A substitutional tungsten impurity at the gallium site in zinc blende GaAs (charge 0, spin 1/2, about D2d symmetry, nucleus: As with 4 Ga at 2.45 to 2.46 Å, 4.71 Å from the atom with the most spin, mean of 8 alike) was studied in r2SCAN on HSE06 geometries (remark: the ground state is unsure), where its quadrupole coupling eQVzz/h of ⁷⁵As equals -2.67 MHz and its net spin on the atom (in its Voronoi cell) equals 0.003 electrons.